Computed values

Crystal & System & Method & Remark & Result \\
\hline
the gas-phase dissociative ionization e⁻ + iPrCp → C8H10 (SMILES CC(C)C1=CC=C[C]1) + H⁺ + 2 e⁻ & parent molecule: isopropylcyclopentadienyl radical & B2GP-PLYP-D3(BJ)//ωB97X-D3(BJ) & not checked against measurements & thermochemical threshold Eth(0 K) 18.39 eV \\
amorphous HfO2 with 6.7 OH/nm² & reaction GaMe3 → GaMe2* + Me* (GaMe3 = trimethylgallium), 1.19 nm² of surface per supercell & ωB97M-V//r²SCAN+rVV10 & r2SCAN+rVV10 missed its lab check on barriers; one patch of a glass that a learned potential made & activation energy Ea referenced to the adsorbed state 0.70 eV; TS energy relative to separated reactants -0.42 eV \\